Calculated properties

According to Boltzmann equation in the hybrid HSE06, triclinic Zr15Mg4O34 (space group P-1, no. 2) (temperature: 300) has a mean phonon thermal conductivity at room temperature from Boltzmann transport with the HSE06 hybrid functional of 1.93 W m⁻¹ K⁻¹, a lattice thermal conductivity along the least conductive direction at room temperature (BTE, HSE06) of 1.74 W m⁻¹ K⁻¹, a HSE06 Boltzmann-transport lattice thermal conductivity anisotropy (highest/lowest direction) at room temperature of 1.19, a HSE06-BTE average phonon linewidth normalized by frequency at room temperature of 5.16 % and a relative coherence contribution to the lattice thermal conductivity at room temperature (BTE, HSE06) of 55.83 %. According to HSE06, trigonal Sc2CuAgTe4 (space group P3m1, no. 156) has a heat of formation of -0.99 eV per atom. At the r2SCANh level, SiC2 (space group P43212) shows a volume per atom of 8.2 Å3/atom. At the r2SCAN+rVV10 level, a (001) slab of orthorhombic AlBiTe (space group Pnma, no. 62) shows a valence band maximum below the vacuum level of 5.43 eV. According to Boltzmann equation in r2SCAN+U, CaNi3O7 (space group R-3) (temperature: 300) has a r2SCAN+U direction-averaged lattice thermal conductivity κ_L at room temperature of 18.2 W m⁻¹ K⁻¹, a r2SCAN+U BTE phonon thermal conductivity κ_ph in the direction of poorest heat conduction at room temperature of 6.01 W m⁻¹ K⁻¹, a κ_lat anisotropy ratio (max/min) at room temperature from BTE calculations using r2SCAN with a Hubbard U correction of 4.03, a mean relative phonon linewidth at room temperature (BTE, r2SCAN+U) of 0.49 % and a coherence fraction κ_C/κ_L at room temperature (r2SCAN+U, BTE) of 2.02 %. According to r²SCAN, the (104) surface of MnFe2CoAl4 (space group P4/mmm) has a surface formation energy of 1.73 J m⁻². According to r2SCAN+rVV10, monoclinic Bi3AsSe2 (space group C2/c, no. 15) has a crystallographic density D_x of 8.70 g cm⁻³, an energy above the lowest-energy combination of other phases of 125 meV atom⁻¹, a cohesion energy of 2.82 eV per atom and a DOS at the Fermi level of 0.50 per eV per atom. At the HSE06 level, triclinic SnTiCa2Si2O10 (space group P-1, no. 2) shows a high-frequency relative permittivity of 3.37, a lowest optical phonon frequency at Γ of 70 cm^-1 and a maximum zone-center phonon frequency with LO-TO splitting of 1027 cm^-1.